We ran r2SCAN meta-GGA on VZn (#67) and found that its rigidity modulus is 67 GPa and its elastic modulus is 175 GPa.
When Heusler Co2TiSn (Fm-3m) is calculated with r2SCAN meta-GGA, the rigidity modulus is 92 GPa and the elastic modulus is 234 GPa.
We ran r2SCAN meta-GGA on Th9In2As8 (#166) and found that its rigidity modulus is 48 GPa and its elastic modulus is 125 GPa.
When LuSc7RuPd5CuAu (#129) is calculated with r2SCAN meta-GGA, the rigidity modulus is 43 GPa and the elastic modulus is 114 GPa.